At the r²SCAN+rVV10 level, intermetallic Na2CaPdBi4 (P4/nmm) shows a density of 7.99 g/cm³, an energy above competing phases of 21 meV/atom, a cohesive energy of 2.88 eV/atom and a states at Fermi level of 0.44 per eV per atom.
At the hybrid DFT (HSE06) level, SrTeO4 (P2/c) shows a calculated least direct gap of 3.90 eV, a density of 5.29 g/cm³ and an energy above competing phases of 79 meV/atom.
According to r²SCAN+rVV10, intermetallic BaMg4Pt (Cmcm) has a volume of 25.9 Å³ per atom.
According to r²SCAN+rVV10, potassium tin iodide (K2SnI6) (I4/m) has a lowest optical vibration at Γ of 13 cm⁻¹ and a highest vibration at Γ, with the longitudinal shift of 177 cm⁻¹.
At the r²SCAN+rVV10 level, AgGaGeSe4 (I-4) shows a formation energy of -0.43 eV per atom.
At the DFT (r2SCAN) level, ThRh3C (Pm-3m) shows a share of sunlight that a flat surface absorbs of 54 %, a plasmonic quality −ε1/ε2 at 633 nm of 0.00, a reflectance at 633 nm of 41 % and a transmittance of daylight through a film 10 nm thick of 26 %.
According to DFT (r2SCAN), Ba2AgO3 (Immm) has a net magnetic moment of 0.00 μB per atom.
At the DFT (r2SCAN) level, strontium palladium tin phosphide (SrPd9Sn2P3) (P63/mmc) shows a volume of 18.4 Å³ per atom.
According to DFT (r2SCAN), intermetallic Ca3Pd2Zn4Ga5 (Immm) has a formation energy of -0.52 eV per atom.
At the G₀W₀@r²SCAN (with r²SCAN's spin-orbit coupling added) level, sodium cadmium oxide (Na6CdO4) (P42/nmc) shows a calculated least direct gap by G0W0 with spin-orbit coupling of 3.65 eV and a calculated excess of the least direct gap over the band gap by G0W0 with spin-orbit coupling of 0.00 eV.
According to GW (G₀W₀@r²SCAN), NaBaOsH7 (C2221) has a calculated band gap of 4.74 eV.
At the PBEsol+Gutzwiller level, TiBeB (P-6m2) shows a mass enhancement by the Gutzwiller approximation of 1.06, an electronic heat capacity coefficient γ by the Gutzwiller approximation, per formula unit of 2.7 mJ/(mol K²) and a root-mean-square local moment along one axis by the Gutzwiller approximation, on the most magnetic site of 1.57 μB.
At the PET-OMAD, anharmonic (SCPH), static frequency at 300 K (on a structure that the potential relaxed and DFT didn't) level, PbBrCl (F-43m) (temperature: 300) shows a static frequency of the lowest optical mode at Γ at 300 K by SCPH in a learned potential of 58 cm⁻¹.
According to DFT (r2SCAN), intermetallic ScHfAl (P63/mmc) has a net magnetic moment of 0.00 μB per atom.
At the DFT (r2SCAN) level, ZnIn2SiP4 (I-42m) shows a volume of 22.2 Å³ per atom.
At the DFT (r2SCAN) level, Na24BeTe7F12 (Amm2) shows a shear modulus of 23 GPa and a Young's modulus of 57 GPa.
At the r²SCAN+rVV10 level, BrCl (Aem2) shows a volume of 28.1 Å³ per atom.
At the LDA against the same mixture level, SrAg4Sb2 (R-3m) (compare: mixture) shows an energy in LDA above the mixture of its competing phases of 19 meV per atom.
According to DFT (r2SCAN), intermetallic LaCu3Ga2 (Cmmm) has a volume of 16.6 Å³ per atom.
According to r²SCAN+rVV10, neodymium ruthenium iridium boride (NdRu2Ir2B4) (P42) has a formation energy of -0.59 eV per atom.
According to r²SCAN+rVV10, lanthanum yttrium bromide (LaYBr6) (R3) has a volume of 36.7 Å³ per atom.
According to DFT (PBE), calcium thallium nitride (Ca3TlN) (Pm-3m) has a density of 4.64 g/cm³, an energy above competing phases of 23 meV/atom, a cohesive energy of 3.23 eV/atom and a states at Fermi level of 0.64 per eV per atom.
According to DFT (r2SCAN), scandium magnesium gallium carbide (Sc2MgGaC) (P4/mmm) has a share of sunlight that a flat surface absorbs of 50 %, a plasmonic quality −ε1/ε2 at 633 nm of 0.00 and a reflectance at 633 nm of 45 %.
According to DFT (r2SCAN), ordered Ba0.5Sr0.5Pt (P-6m2) has a density of 8.79 g/cm³, an energy above competing phases of 16 meV/atom, a cohesive energy of 4.68 eV/atom and a states at Fermi level of 0.23 per eV per atom.
At the r²SCAN+rVV10 level, intermetallic NdIrPt2Be2 (P6/mmm) (remark: 4f moments left out) shows a net magnetic moment of 0.00 μB per atom.
According to DFT (r2SCAN), sodium palladium antimonide (NaPd3Sb2) (P6mm) has a density of 7.73 g/cm³, a cohesive energy of 3.48 eV/atom and a states at Fermi level of 0.43 per eV per atom.
According to DFT (r2SCAN), thallium lead sulfide (TlPb6S7) (R-3) has a density of 7.44 g/cm³, an energy above competing phases of 17 meV/atom and a cohesive energy of 3.43 eV/atom.
At the DFT (PBE) level, sodium tin antimonide (Na4SnSb3) (Pmm2) shows a net magnetic moment of 0.00 μB per atom.
At the DFT (r2SCAN) level, aluminum titanium nitride (AlTi4N5) (I4/mmm) shows a volume of 9.3 Å³ per atom.
At the DFT (r2SCAN) level, Sn2Sb12P7 (P-3) shows a density of 5.08 g/cm³, a cohesive energy of 2.78 eV/atom and a states at Fermi level of 0.369 per eV per atom.
At the hybrid DFT (HSE06) level, silver bismuth oxide (AgBiO3) (R-3) shows a calculated band gap of 0.00 eV. When it is measured, the optical gap is 0.8 eV (diffuse reflectance).
At the DFT (r2SCAN) level, cesium cadmium titanium selenide (Cs2CdTiSe4) (Imm2) shows a calculated Kane energy of the transition across the least direct gap of 0.00 eV.